DFT results

When In_Ge or In_Si at the SiO₂/Si₀.₅Ge₀.₅(001) interface (1.62·10¹⁴ at./cm²) is calculated with DFT-r2SCAN (remark: includes band bending; an idealized interface; this method failed its lab check), the dopant-induced potential step at the SiO₂/Si₀.₅Ge₀.₅ interface (positive when SiO₂ bands rise relative to Si₀.₅Ge₀.₅) is 0.33 eV. We ran DFT-r2SCAN on B in place of Si at the interface of SiO2 on Si(111), abrupt model (1.95×10¹⁴ per cm²) (remark: includes band bending; an idealized interface; this method failed its lab check) and found that its upward shift of the SiO₂ band edges relative to silicon caused by the dopant is 0.35 eV. We ran DFT-HSE06 on As in place of Si at the interface of SiO2 on 4H-SiC(0001) (1.74×10¹⁴ per cm²) (remark: includes band bending; an idealized interface; this method failed its lab check) and found that its dopant-induced potential step at the SiO₂/SiC interface (positive when SiO₂ bands rise relative to SiC) is -0.78 eV. When SiO₂/Si(001):Li_i, graded interface (1.69·10¹⁴ at./cm²) is calculated with DFT-r2SCAN (remark: includes band bending; a lone dopant may differ; an idealized interface; this method failed its lab check), the upward shift of the SiO₂ band edges relative to silicon caused by the dopant is -2.05 eV. We ran DFT-r2SCAN on substitutional As at the SiO₂/Si(111) interface, Si site, graded interface model (1.95·10¹⁴ at./cm²) (remark: a nearly equal site gives another shift; includes band bending; an idealized interface; this method failed its lab check) and found that its upward shift of the SiO₂ band edges relative to silicon caused by the dopant is -0.78 eV. When Na_i at the SiO₂/Si(111) interface (abrupt interface model) (1.95·10¹⁴ at./cm²) is calculated with DFT-HSE06 (remark: includes band bending; a lone dopant may differ; an idealized interface; this method failed its lab check), the upward shift of the SiO₂ band edges relative to silicon caused by the dopant is -2.44 eV. When H_i at the SiO₂/Si(110) interface (abrupt interface model) (1.59·10¹⁴ at./cm²) is calculated with DFT-HSE06 (remark: another sort of site lies lower; a nearly equal site gives another shift; includes band bending; an idealized interface; this method failed its lab check), the upward shift of the SiO₂ band edges relative to silicon caused by the dopant is -0.29 eV. When F as an interstitial at the interface of GeO2 on Ge(001) (0.78×10¹⁴ per cm²) is calculated with DFT-r2SCAN (remark: a nearly equal site gives another shift; includes band bending; an idealized interface; this method failed its lab check), the upward shift of the GeO₂ band edges relative to germanium caused by the dopant is 0.37 eV. When substitutional Sb at the SiO₂/Si(001) interface, Si site, abrupt interface model (0.84·10¹⁴ at./cm²) is calculated with DFT-r2SCAN (remark: a nearly equal site gives another shift; includes band bending; an idealized interface; this method failed its lab check), the upward shift of the SiO₂ band edges relative to silicon caused by the dopant is -0.37 eV. We ran DFT-HSE06 on Sb in place of Ge at the interface of GeO2 on Ge(001) (1.55×10¹⁴ per cm²) (remark: includes band bending; an idealized interface; this method failed its lab check) and found that its upward shift of the GeO₂ band edges relative to germanium caused by the dopant is -0.02 eV. When substitutional Ga at the SiO₂/Si(111) interface, Si site, abrupt interface model (1.95·10¹⁴ at./cm²) is calculated with DFT-HSE06 (remark: a nearly equal site gives another shift; includes band bending; an idealized interface; this method failed its lab check), the upward shift of the SiO₂ band edges relative to silicon caused by the dopant is 0.14 eV. We ran DFT-HSE06 on As in place of Ge or Si at the interface of SiO2 on Si0.75Ge0.25(001) (1.66×10¹⁴ per cm²) (remark: a nearly equal site gives another shift; includes band bending; an idealized interface; this method failed its lab check) and found that its dopant-induced potential step at the SiO₂/Si₀.₇₅Ge₀.₂₅ interface (positive when SiO₂ bands rise relative to Si₀.₇₅Ge₀.₂₅) is -0.87 eV. We ran DFT-r2SCAN on Al substituting for Si at the SiO₂/4H-SiC(0001) interface (0.58·10¹⁴ at./cm²) (remark: includes band bending; an idealized interface; this method failed its lab check) and found that its dopant-induced potential step at the SiO₂/SiC interface (positive when SiO₂ bands rise relative to SiC) is 0.14 eV. When Ga in place of Ge at the interface of GeO2 on Ge(111) (1.79×10¹⁴ per cm²) is calculated with DFT-r2SCAN (remark: includes band bending; an idealized interface; this method failed its lab check), the upward shift of the GeO₂ band edges relative to germanium caused by the dopant is 0.44 eV. When B in place of Si at the interface of CaF2 on Si(111) (1.95×10¹⁴ per cm²) is calculated with DFT-HSE06 (remark: includes band bending; an idealized interface; this method failed its lab check), the upward shift of the CaF₂ band edges relative to silicon caused by the dopant is 0.35 eV.